According to r²SCAN, an O atom (bonded to 2 Ga and 1 Zn at 1.78 to 2.16 Å) in a-InGaZnO (In:Ga:Zn = 1:3:6) (no defects, quench #2) (remark: such values missed their lab check; a learned potential made the glass; the sign means little, as η is near 1) has a quadrupole coupling C_Q of ¹⁷O of 4.66 MHz and a field-gradient asymmetry η of 0.93.

At the r²SCAN level, an O atom (bonded to 2 Ga and 1 Zn at 1.82 to 1.98 Å) in amorphous InGaZnO4 (a-InGaZnO4) (no defects, quench #2) (remark: such values missed their lab check; a learned potential made the glass) shows a quadrupole coupling C_Q of ¹⁷O of 4.69 MHz and a field-gradient asymmetry η of 0.86.

According to HSE06 on r²SCAN geometries, an O atom (bonded to 4 In at 2.18 to 2.32 Å) in a-InGaZnO (In:Ga:Zn = 3:1:1) (no defects, quench #2) (remark: such values missed their lab check; a learned potential made the glass) has a quadrupole coupling C_Q of ¹⁷O of -1.95 MHz.

At the LAK on r²SCAN geometries level, an O atom (bonded to 1 Ga and 3 Zn; 2.89 Å from the defect) at an O vacancy (charge +2; the missing O was bonded to 1 Ga and 2 Zn; nearest metals Zn at 2.0 Å, Ga at 2.0 Å, Zn at 2.5 Å, Zn at 3.2 Å and Ga at 3.2 Å) in amorphous Ga-Zn oxide (Ga:Zn = 1:5) (remark: such values missed their lab check; a learned potential made the glass) shows a quadrupole coupling C_Q of ¹⁷O of -2.87 MHz.

At the r²SCAN level, an O atom (bonded to 4 Zn; 2.45 Å from the defect) at an O vacancy holding two H (charge 0; as two H on metals; the missing O was bonded to 1 In and 3 Zn; nearest metals Zn at 2.0 Å, Zn at 2.1 Å, In at 2.4 Å, Zn at 2.6 Å and Zn at 2.6 Å) in amorphous In-Zn mixed oxide with a molar In-to-Zn ratio of 1:5 (remark: such values missed their lab check; a learned potential made the glass) shows a quadrupole coupling C_Q of ¹⁷O of 2.20 MHz and a field-gradient asymmetry η of 0.51.

According to HSE06 on r²SCAN geometries, an O atom (bonded to 3 Ga at 1.82 to 1.85 Å) in amorphous Ga2O3 (a-Ga2O3) (no defects, quench #1) (remark: such values missed their lab check; a learned potential made the glass) has a quadrupole coupling C_Q of ¹⁷O of 6.20 MHz.

At the r²SCAN level, an O atom (bonded to 1 In and 2 Ga; 2.81 Å from the defect) at interstitial H (charge -1; as H on metal; nearest metals In at 1.9 Å, Ga at 2.4 Å, In at 2.6 Å, Ga at 2.9 Å and In at 3.0 Å) in amorphous In-Ga mixed oxide with a molar In-to-Ga ratio of 2:1 (remark: such values missed their lab check; a learned potential made the glass; usually not the lowest form at this charge) shows a quadrupole coupling C_Q of ¹⁷O of -4.52 MHz and a field-gradient asymmetry η of 0.85.

According to HSE06 on r²SCAN geometries, an O atom (bonded to 2 In and 3 Zn; to 2 In and 2 Zn without the defect; 3.08 Å from the defect) at an O vacancy holding one H (charge +1; as H on metal; the missing O was bonded to 1 In and 2 Zn; nearest metals Zn at 1.8 Å, In at 2.0 Å, Zn at 2.8 Å, Zn at 2.9 Å and Zn at 3.0 Å) in amorphous In-Ga-Zn oxide (In:Ga:Zn = 1:1:2) (remark: such values missed their lab check; a learned potential made the glass) has a quadrupole coupling C_Q of ¹⁷O of 2.31 MHz.